Calculated properties

compound; symmetry; theory; remark; formation enthalpy [eV/atom]
CdAlPS; R3m; r²SCAN; -; -0.8
Ba₄Sr₆PdPt; C2/m; WC; -; -0.2
ordered Mg₀.₅Zn₀.₅Se₀.₇₅Te₀.₂₅; Cm; r2SCAN+rVV10; -; -1.0
Cd₂PbSe₂S₂; Fmm2; PET-OMAD-S (machine-learned potential); -; -0.3
Ag₃LuBr₆; R3; SevenNet-l3i5 (machine-learned potential); -; -1.0
Sc₃In₃GaN₇; R3m; PBEsol; -; -0.8
Ti₂GaO; R3m; LAK; doubtful: it includes the strain energy of another functional's geometry; -1.5
CaPbC4N4S4; C2; optB88-vdW; doubtful: it includes the strain energy of another functional's geometry; -0.3
Sr2Ag2Al; Immm; MS-B86bl; -; -0.3
ZrReSn₂S₈; C2/m; r2SCAN+D3(BJ)-ATM+SOC; -; -0.8
CoAsTe; Pmn21; r²SCAN; -; -0.2
InTiAl₂Sb₄; I-4; PET-OMat-S (machine-learned potential); -; 0.0